First-principles data

amorphous SiO2 with 4.1 OH per nm², reaction O-H* + (O)2BCl* → (O)3B* + HCl (later ligand exchange; following O-H* + BCl3 → O-BCl2* + HCl and then O-H* + O-BCl2* → (O)2BCl* + HCl; the grafted B is bonded to two O of the surface), 1.45 nm² cell / transition-state theory on ωB97M-V//r²SCAN+rVV10 with a CCSD(T) cluster correction (remark: r2SCAN+rVV10 missed its lab check on barriers; may be largely strain; one patch of a glass that a learned potential made) / log10 of the rate constant of crossing the barrier in s⁻¹ (from the start of the path, 100 °C): -13.8 / log10 of the rate constant of crossing the barrier in s⁻¹ (from the start of the path, 200 °C): -8.3 / log10 of the rate constant of crossing the barrier in s⁻¹ (from the start of the path, 300 °C): -4.7 / log10 of the rate constant of crossing the barrier in s⁻¹ (from the start of the path, 400 °C): -2.2
Si(111), with one CH3 on each top Si atom, etch step (*Si)3Si(CH3) + HF(g) + H2O(g) → (*Si)2SiF(CH3) + *SiH + H2O(g) (HF breaking the Si-Si back bond, with H2O as the proton's relay), 1.15 nm² cell / transition-state theory on HSE06-D3(BJ)//r²SCAN+rVV10 with a CCSD(T) cluster correction (remark: r2SCAN+rVV10 missed its lab check on barriers) / log10 of the rate constant of crossing the barrier in s⁻¹ (from the adsorbed state, 25 °C): -48.7 / log10 of the rate constant of crossing the barrier in s⁻¹ (from the adsorbed state, 250 °C): -23.8 / log10 of the rate constant of crossing the barrier in s⁻¹ (from the adsorbed state, 600 °C): -10.6